Within ωB97M-V//ωB97X-D3(BJ), electron-impact ion-pair formation from gas-phase MoO₂HCl giving rearranged MoO₂H⁺ and Cl⁻ (remark: not checked against measurements; unsure, as CCSD(T) disagrees) is found to have a thermochemical threshold at 0 K of 8.63 eV. Within rev-vdW-DF2//r2SCAN+rVV10, the removal of one surface atom as H2O(g) on fluorinated monoclinic-phase ZrO₂(001), 7.5 bridging F per nm², after adsorbing 3.7 HF per nm² (lateral cell area of 1.07 nm²) (remark: not checked against measurements; an upper bound) is found to have a lowest-energy removal cost among the sites examined, any ligands taken off the surface of 1.96 eV.